DFT results

When a neutral missing Ag atom (v_Ag) in Ag₂CrGaO₄ (C2/m) (32-atom supercell) is calculated with PBEsol (remark: doubtful), the net μ_spin per cell is 0.137 Bohr magnetons and the highest spin magnetic moment among all atomic sites is 2.336 Bohr magnetons.

We ran r2SCAN+rVV10 on a neutral missing As atom (v_As) (site 5 of 7) in In₃Al₄As₇ (Cm) (42-atom supercell) (remark: doubtful: the moment doesn't fit the electron count, so bands are partly filled on this k-mesh) and found that its net μ_spin per cell is 0.875 Bohr magnetons and its highest spin magnetic moment among all atomic sites is 0.095 Bohr magnetons.

When Au substituting for Y (site 2 of 4) in Ba3Y4O9 (R3) (1 in 8) is calculated with r²SCAN (remark: doubtful: the cell's symmetry or starting geometry may have kept it from a lower structure), the net μ_spin per cell is 2 Bohr magnetons and the highest spin magnetic moment among all atomic sites is 0.736 Bohr magnetons.

We ran MS1 on a Hf atom occupying a vanadium lattice site (Hf_V) in kagome-staircase nickel orthovanadate (1-in-4 replacement) and found that its net μ_spin per cell is 11 Bohr magnetons and its highest spin magnetic moment among all atomic sites is 1.645 Bohr magnetons.

When an As atom occupying a Se lattice site (As_Se) in WMoS₃Se (P3̄m1) (1-in-6 replacement) is calculated with SCAN+rVV10 (remark: doubtful), the net μ_spin per cell is 0.355 Bohr magnetons and the highest spin magnetic moment among all atomic sites is 0.072 Bohr magnetons.

We ran r²SCAN on a Ru atom occupying a Ga lattice site (Ru_Ga) in delafossite copper(I) gallium oxide (14.3% Ru substitution) and found that its net μ_spin per cell is 1 Bohr magnetons and its highest spin magnetic moment among all atomic sites is 0.836 Bohr magnetons.

When neutral antisite Sn on the Mn sublattice (Sn_Mn) (site 1 of 2) in MgMn₂SnO₆ (R3) (40-atom supercell) is calculated with r2SCAN+rVV10, the net μ_spin per cell is 29 Bohr magnetons and the highest spin magnetic moment among all atomic sites is 4.115 Bohr magnetons.

When a neutral missing Ag atom (v_Ag) in Ca₄AuAgN₂ (Pm) (32-atom supercell) is calculated with PBEsol (remark: doubtful: the moment doesn't fit the electron count, so bands are partly filled on this k-mesh), the net μ_spin per cell is 0.713 Bohr magnetons and the highest spin magnetic moment among all atomic sites is 0.022 Bohr magnetons.

When a neutral missing N atom (v_N) (next to 3 Cr and 3 Ti) in Ti₃Cr₂C₂N₃ (R3̄m) (40-atom supercell) is calculated with HSE06, the net μ_spin per cell is 19 Bohr magnetons and the highest spin magnetic moment among all atomic sites is 2.509 Bohr magnetons.

We ran PBEsol on Zn substituting for Si in SiN2 (Pa-3) (1 in 16) (remark: doubtful: the moment doesn't fit the electron count, so bands are partly filled on this k-mesh) and found that its net μ_spin per cell is 1.109 Bohr magnetons and its highest spin magnetic moment among all atomic sites is 0.123 Bohr magnetons.

When a S atom occupying an O lattice site (S_O) (site 2 of 8) in HfTi₂VO₈ (Cm) (1-in-32 replacement) is calculated with PBEsol, the net μ_spin per cell is 4 Bohr magnetons and the highest spin magnetic moment among all atomic sites is 0.753 Bohr magnetons.

We ran r2SCAN+rVV10 on a Ti atom occupying a Cr lattice site (Ti_Cr) in chromium antimony triselenide (CrSbSe₃) (Pnma) (1-in-8 replacement) and found that its net μ_spin per cell is 22 Bohr magnetons and its highest spin magnetic moment among all atomic sites is 3.161 Bohr magnetons.

We ran r²SCAN on a Sn atom occupying an I lattice site (Sn_I) (site 2 of 2) in a sheet of LiInI₄O₁₂ (1-in-8 replacement) and found that its net μ_spin per cell is 1 Bohr magnetons and its highest spin magnetic moment among all atomic sites is 0.810 Bohr magnetons.

We ran LDA on an As atom occupying an O lattice site (As_O) (5-fold site) in calcium metagermanate perovskite (Pnma) (1-in-24 replacement) and found that its net μ_spin per cell is 1 Bohr magnetons and its highest spin magnetic moment among all atomic sites is 0.693 Bohr magnetons.

We ran MS-B86bl on a Pb atom occupying a Ga lattice site (Pb_Ga) (site 1 of 2) in ordered Ga₀.₆Al₀.₄N (Imm2) (1-in-15 replacement) and found that its net μ_spin per cell is 0.925 Bohr magnetons and its highest spin magnetic moment among all atomic sites is 0.159 Bohr magnetons.

We ran rVV10 on a Ga atom occupying a Hg lattice site (Ga_Hg) in Hg₂ZnS₃ (C2) (12.5% Ga substitution) (remark: doubtful: the moment doesn't fit the electron count, so bands are partly filled on this k-mesh) and found that its net μ_spin per cell is 0.707 Bohr magnetons and its highest spin magnetic moment among all atomic sites is 0.121 Bohr magnetons.

When neutral Cu at an interstitial site (Cuᵢ) in Eu₂O₂S (P3̄m1) (30-atom supercell) is calculated with HSE06, the net μ_spin per cell is 73 Bohr magnetons and the highest spin magnetic moment among all atomic sites is 6.056 Bohr magnetons.

When neutral antisite Cl on the Ga sublattice (Cl_Ga) in gallium(I) chloride (GaCl) (C2/m) (32-atom supercell) is calculated with LDA (remark: doubtful), the net μ_spin per cell is 0.000 Bohr magnetons.

When Y₃MnAlS₇ (P6₃) is calculated with r²SCAN, the net μ_spin per cell is 10 Bohr magnetons and the highest spin magnetic moment among all atomic sites is 4.355 Bohr magnetons.

We ran AM05 on a P atom occupying a S lattice site (P_S) (next to 3 Bi) in ScBiS₃ (P2₁/m) (1-in-24 replacement) and found that its net μ_spin per cell is 1.001 Bohr magnetons and its highest spin magnetic moment among all atomic sites is 0.285 Bohr magnetons.

We ran SCAN+rVV10 on a neutral missing P atom (v_P) (site 2 of 4) in Al₆P₄AsSb (Pm) (48-atom supercell) and found that its net μ_spin per cell is 1 Bohr magnetons and its highest spin magnetic moment among all atomic sites is 0.071 Bohr magnetons.

We ran HSEsol on a Ge atom occupying an As lattice site (Ge_As) in BaMn₂PAs (I4mm) (1-in-5 replacement) and found that its net μ_spin per cell is 40.36 Bohr magnetons and its highest spin magnetic moment among all atomic sites is 3.909 Bohr magnetons.

When a Mo atom occupying a Sb lattice site (Mo_Sb) (site 1 of 3) in SbTe (P3̄m1) (1-in-18 replacement) is calculated with LDA, the net μ_spin per cell is 2.999 Bohr magnetons and the highest spin magnetic moment among all atomic sites is 1.981 Bohr magnetons.

We ran PBEsol+SOC on P substituting for O (4-fold site) in fergusonite LuNbO4 (C2/c) (12.5% P) and found that its net μ_spin per cell is 0.999 Bohr magnetons, its highest spin magnetic moment among all atomic sites is 0.281 Bohr magnetons and its largest magnitude of the atomic orbital moment μ_L is 0.002 Bohr magnetons.

When a Nb atom occupying a Si lattice site (Nb_Si) in thortveitite (scandium pyrosilicate) (C2/m) (1-in-8 replacement) is calculated with PBEsol, the net μ_spin per cell is 1 Bohr magnetons and the highest spin magnetic moment among all atomic sites is 0.329 Bohr magnetons.

When a Pb atom occupying a Na lattice site (Pb_Na) in sodium hydrogen fluoride (NaHF₂) (R3̄m) (1-in-8 replacement) is calculated with PBEsol, the net μ_spin per cell is 1 Bohr magnetons and the highest spin magnetic moment among all atomic sites is 0.196 Bohr magnetons.

We ran r2SCAN+rVV10 on a Cd atom occupying an Al lattice site (Cd_Al) in Ac₂VAlO₆ (Fm3̄m) (1-in-4 replacement) and found that its net μ_spin per cell is 7 Bohr magnetons and its highest spin magnetic moment among all atomic sites is 1.903 Bohr magnetons.

We ran PBEsol on Mg substituting for Zn (14-fold site) in Y4FeZn3 (P4/mmm) (1 in 12) (remark: doubtful) and found that its net μ_spin per cell is 3.607 Bohr magnetons.

When neutral antisite Li on the Y sublattice (Li_Y) in LiYS₂ (I4₁/amd) (32-atom supercell) is calculated with r2SCAN+D3(BJ) (remark: doubtful: the moment doesn't fit the electron count, so bands are partly filled on this k-mesh), the net μ_spin per cell is 1.557 Bohr magnetons and the highest spin magnetic moment among all atomic sites is 0.133 Bohr magnetons.

We ran PBEsol on a Br atom occupying a F lattice site (Br_F) (next to 1 Mg and 2 Mn) in MgMnF₄ (P2₁/c) (1-in-24 replacement) and found that its net μ_spin per cell is 0.000 Bohr magnetons and its highest spin magnetic moment among all atomic sites is 4.346 Bohr magnetons.

When a Ti atom occupying a Cd lattice site (Ti_Cd) in hexagonal cadmium(II) selenide (25% Ti substitution) is calculated with AM05, the net μ_spin per cell is 1.959 Bohr magnetons and the highest spin magnetic moment among all atomic sites is 1.556 Bohr magnetons.

When an Au atom occupying a Cu lattice site (Au_Cu) in Rb₂NaCuF₆ (Fm3̄m) (1-in-4 replacement) is calculated with r²SCAN, the net μ_spin per cell is 4 Bohr magnetons and the highest spin magnetic moment among all atomic sites is 1.149 Bohr magnetons.